KPS2 in P-3m1
functional: DFT-PBEsol
bulk modulus: 52 GPa

TlAg2InCl6 in R-3
functional: DFT (LDA)
formation energy: -0.9 eV per atom

tetragonal intermetallic MnRh2Al3 in #123
functional: DFT-HSE06
remark: doubtful
elastic constant C44: 112.8 GPa
Poisson's ratio (Hill average): 0.227
longitudinal speed of sound in a polycrystal: 6.242 km/s
transverse speed of sound in a polycrystal: 3.708 km/s
elastic Debye temperature: 511.4 K

trigonal KNaPH in #156
functional: vdW-DF2
hole mass (harmonic mean over directions): 1.050 m_e
shear modulus (Hill average): 8.15 GPa
Young's modulus (Hill average): 21.17 GPa
elastic constant C11: 42.46 GPa
elastic constant C12: 16.82 GPa